Computed values

rhombohedral Hg$_6$SSe$_5$ in R3, fixed Cd$_6$SSe$_5$ cell by SevenNet-l3i5 (machine-learned potential) -> c$_{44}$ 9.43 GPa, ν$_{VRH}$ 0.400, polycrystalline longitudinal elastic wave velocity v$_l$ 2.860 km/s, polycrystalline shear wave velocity 1.166 km/s, elastic-constant Debye temperature T$_D$ 127.5 K
orthorhombic AgAu$_2$Sn in Pmm2 by MACE-MPA-0 (machine-learned potential) (remark: without LO-TO splitting) -> highest phonon wavenumber at q = 0 (without LO–TO splitting) 122 cm⁻¹